First-principles data

Formula & Case & Theory & Remark & min. O-Mo bond distance [Å] & Largest bond length d(O–Mo) [Å] & Interatomic distance of the O-Hf bond (substrate to adsorbate) [Å] \\
\hline
Mo(110)-(2×1) with 0.5 ML of O in threefold hollow sites & surface O atom (bonded to 2 Mo, and to Hf of the adsorbate; 0.5 Å above the adsorbate-free surface's top heavy atom) beside the adsorbed product of the step HfCl4 → HfCl3* + Cl*, surface coverage 0.89 nm⁻² & r2SCAN+rVV10 & the product may have lower forms & 2.08 & 2.16 & 1.96 \\